Zn₄CdS₂Se₃ (R3m), (11-20) face, 6.0 Å slab by PBEsol → electron affinity χ 3.82 eV
CdPb₂S₃ (Cmcm) by PET-OMAD-S (machine-learned potential) (remark: without LO-TO splitting) → highest optical phonon frequency at Γ 254 cm^-1
SnCoRuMn (F-43m), (110) face, 4.3 Å slab by PBEsol → nearest-neighbor distance averaged over all atoms 2.461 Å, extent of the slab's atomic coordinates along the surface normal 2.822 Å, closest atom–atom distance 2.385 Å
wolframite-type gallium tantalate (P2/c), (010) face, 11.2 Å slab by PBEsol → surface formation energy 1.36 J/m²
Zn₂Ag₂TeO₆ (C2/m), (010) face, 13.8 Å slab by r²SCAN → surface formation energy 0.68 J/m²
V4ZnGeC2 (P-6m2), (11-20) surface, 4.4 Å film by LDA → DOS within ~0.2 eV of E_F 0.538 states/eV per atom
reidite (zirconium orthosilicate), ruthenium-on-zirconium substitution, 1/4 substitution by r²SCAN → substitution energy E_sub 10.51 eV
Fr2HCl (R-3m), Ba substituting for Fr, 1 in 14 by LDA (remark: doubtful) → M_tot per cell 0.015 μ_B, maximum atom-resolved spin moment 0.000 μ_B
PdPt₂Co (R-3m), (11-20) face, 8.1 Å slab by PBEsol → work function Φ 5.08 eV
copper germanide (P6₃/mmc), (10-11) face, 12.2 Å slab by PBEsol → work function Φ 4.58 eV [experiment: Cu3Ge (ε1, orthorhombic, Pmmn): work function 4.47 eV (film, epitaxial on c-plane sapphire, average, calibrated against HOPG, KPFM)]
AlSc₂Cu₃SiSe₈ (P-4) by PBEsol → mixing enthalpy with respect to P-4 Cu₃Sc₃SiSe₈ and P-4 Cu₃Al₃SiSe₈ 3.343 meV/atom
NiNa₂O₃ (C2/m) by HSE06 → calculated band gap E_g 2.57 eV
TiNb2Cu (P4mm), (110) surface, 9.2 Å film by r2SCAN+rVV10 → surface formation energy 2.37 J/m²
Au₂Ca₂Ba (Cmc2₁), (110) face, 8.3 Å slab by HSE06 (remark: doubtful: it includes the strain energy of another functional's geometry) → surface formation energy 0.58 J/m²
TiMo3 (Fm-3m), (110) surface, 4.4 Å film by HSE06 → calculated band gap E_g 0.00 eV
CuIr (P4/nmm) by HSE06 (remark: doubtful: it includes the strain energy of another functional's geometry) → enthalpy of formation 0.06 eV per atom
AlCuAuMn (F-43m), (110) face, 6.5 Å slab by LDA (remark: doubtful) → spin polarisation near the Fermi level -29.54 %
Rh₃RuHf₄ (I4/mmm) by PBEsol → DOS within ~0.4 eV of E_F 0.778 states/eV per atom
MgAgP (F-43m) by PBEsol (remark: without LO-TO splitting) → highest optical phonon frequency at Γ 272 cm^-1
W4MoS6Te4 (Cm), sheet, 2 layers by rVV10 (remark: doubtful) → electron affinity χ 3.65 eV
Mo₂YSi₂C (P4/mmm) by HSE12s → DOS within ~0.4 eV of E_F 0.362 states/eV per atom
Al₄PtSi (P4/mmm), bismuth-on-silicon substitution, 1/4 substitution by BLYP → DOS within ~0.4 eV of E_F 0.309 states/eV per atom
Ca4AuAg2 (R-3m), Cu substituting for Ag, 1 in 8 by r²SCAN → lattice parameter a 5.150 Å, lattice parameter c 25.24 Å, mean dopant–neighbour distance over the 8 closest atoms 3.099 Å, per-atom volume change ΔV/V_0 -0.921 %
CoVO4 (Cmcm), (110) surface, 13.5 Å film by MS-PBEl → maximum atom-resolved spin moment 0.845 μ_B
CoSn2 (I4/mcm), Ti substituting for Sn, 1 in 16 by v2-sregTM → DOS within ~0.4 eV of E_F 0.557 states/eV per atom
arsenic (P-3m1), neutral single vacancy, 36 atoms per supercell, pure elements as reference by r2SCAN+D4 → E_form 1.86 eV
AgPdF₄ (C2/c), oxygen-on-fluorine substitution (2-fold site), 1/16 substitution by OFR2 (remark: doubtful: it includes the strain energy of another functional's geometry) → substitution energy E_sub 1.06 eV
SnHf₈ (I4/mmm) by PBEsol → elastic tensor component C33 149.2 GPa, elastic tensor component C44 84.27 GPa, Poisson's ratio (Hill) 0.305, polycrystalline longitudinal sound velocity 3.640 km/s, transverse elastic wave velocity in the polycrystal 1.929 km/s, Debye temperature (elastic) 231.4 K
BeLiNaGeSe₄ (I-4) by AM05 → cell volume per atom 23.2 Å³/atom
Ti2GeO6 (C2/c) by HSE06 → calculated largest eigenvalue gap in the neighborhood of the Fermi level 5.561 eV, calculated E_gap (HOMO-LUMO) 5.561 eV
CoPt3 (Pm-3m), Au substituting for Pt, 1 in 24 by rVV10 → DOS within ~0.4 eV of E_F 1.300 states/eV per atom, spin polarisation near the Fermi level -42.24 %, maximum atom-resolved spin moment 1.880 μ_B
CuBa (R-3m), (11-20) face, 8.7 Å slab by SG4 (remark: doubtful: it includes the strain energy of another functional's geometry) → surface formation energy 0.57 J/m²